Hf2ZrS4Se2, neutral vacant Hf site (site 2 of 2) in a sheet, 36 atoms per supercell
functional: HSE
remark: doubtful
electron affinity: 6.65 eV

Ga6Te5Se (Cm), sheet, 1 layer
functional: r2SCAN+D3(BJ)
remark: doubtful
electron affinity: 3.48 eV

monoclinic Tl3SeF (P21/m, No. 11), (010) slab, thickness t = 8.5 Å
functional: AM05
electron affinity: 2.39 eV

tetragonal GaAl4N5 (I4/m, No. 87), (110) slab, thickness t = 4.6 Å
functional: vdW-DF3-opt2
electron affinity: 3.88 eV

orthorhombic BaNiO2 (Cmcm, No. 63), (100) slab, thickness t = 5.6 Å
functional: r2SCAN+rVV10
electron affinity: 1.76 eV

AgHgSI (P212121), (010) surface, 11.3 Å film
functional: r2SCAN+D4
electron affinity: 4.02 eV

V2Ti2O7 (P-1), (010) surface, 5.0 Å film
functional: HSEsol
electron affinity: 3.62 eV

rhombohedral AlBAs2 (R3m, No. 160), (11-20) slab, thickness t = 7.3 Å
functional: HISS
electron affinity: 4.16 eV

monoclinic Cs2Tl3Cl5 (C2/m, No. 12), (100) slab, thickness t = 13.3 Å
functional: DFT-LDA
electron affinity: 2.33 eV

orthorhombic Mg2CdZn2Se5 (Imm2, No. 44), (100) slab, thickness t = 6.2 Å
functional: DFT-LDA
electron affinity: 4.05 eV

trigonal Cr2InCl6 (P-31m, No. 162), (11-20) slab, thickness t = 12.4 Å
functional: HISS
remark: doubtful: this k-mesh is coarse for a metal
electron affinity: 5.40 eV

WMo2Se3Te3, neutral Te-on-Se antisite (next to 3 Mo) in a sheet, 27 atoms per supercell
functional: HSE
remark: doubtful
electron affinity: 3.41 eV

rhombohedral FrICl2 (R-3m, No. 166), (10-10) slab, thickness t = 10.9 Å
functional: GGA-PBEsol
electron affinity: 3.63 eV

monoclinic NbTeSeI2 (C2/m, No. 12), atomically thin sheet, thickness of 2 layers
functional: r2SCAN+D3(BJ)
electron affinity: 4.01 eV

rhombohedral Cd5SSe3Te (R3m, No. 160), (11-20) slab, thickness t = 4.3 Å
functional: HSE
electron affinity: 3.44 eV

Au2BrI, atomically thin sheet
functional: HSE
remark: doubtful
electron affinity: 2.61 eV

cubic Na2PdH6 (Fm-3m, No. 225), (111) slab, thickness t = 12.5 Å
functional: r2SCAN-L
electron affinity: 2.52 eV

rhombohedral scandium sesquitelluride (R-3c, No. 167), (0001) slab, thickness t = 13.2 Å
functional: DFT-LDA
electron affinity: 5.20 eV

orthorhombic WMoS4 (Cmm2, No. 35), atomically thin sheet, thickness of 4 layers
functional: BEEF-vdW
electron affinity: 4.47 eV

trigonal rubidium iron molybdate (P-3, No. 147), (10-10) slab, thickness t = 14.8 Å
functional: AM05
remark: not the ground state
electron affinity: 4.97 eV

tetragonal Cu2InAlSe4 (I-42m, No. 121), (100) slab, thickness t = 5.7 Å
functional: HSE
electron affinity: 3.75 eV

NaBeSb (P63/mmc), (11-20) surface, 8.3 Å film
functional: TASK
electron affinity: 2.45 eV

chalcopyrite silver indium diselenide (I-42d, No. 122), (110) slab, thickness t = 6.4 Å
functional: HSE
electron affinity: 4.00 eV

monoclinic Nb2Sn3S7Se3 (Cm, No. 8), atomically thin sheet, thickness 1 layer
functional: HSE06+D3(BJ)
remark: doubtful: this k-mesh is coarse for a metal
electron affinity: 5.40 eV

rhombohedral CdZn4S2Se3 (R3m, No. 160), (11-20) slab, thickness t = 6.0 Å
functional: DFT-LDA
electron affinity: 4.05 eV

In2Ga4Te5Se, neutral Se-on-Te antisite (site 5 of 5) in a sheet, 36 atoms per supercell
functional: EV93
remark: doubtful
electron affinity: 3.11 eV

trigonal CaSn2Te3 (P-3m1, No. 164), (10-10) slab, thickness t = 15.4 Å
functional: GGA-PBEsol
electron affinity: 4.09 eV

trigonal CaPb2Te3 (P-3m1, No. 164), (10-10) slab, thickness t = 11.8 Å
functional: HISS
electron affinity: 3.93 eV

tetragonal Cs2NbSeCl5 (I4mm, No. 107), (100) slab, thickness t = 3.6 Å
functional: HSE
electron affinity: 3.82 eV

rhombohedral RbNbCl6 (R-3, No. 148), (11-20) slab, thickness t = 14.1 Å
functional: DFT-LDA
electron affinity: 5.51 eV

Ba2Cu2O3, film with its surfaces parallel to the (100) planes, approximately 13 Å thick, indexed in the unit cell of the ordered structure
functional: r²SCAN
electron affinity: 1.37 eV

ScAlN2, film with its surfaces parallel to the (001) planes, ~8 Å thick ({100} of the parent cubic lattice), outermost Sc replaced by In
functional: r²SCAN
electron affinity: 2.13 eV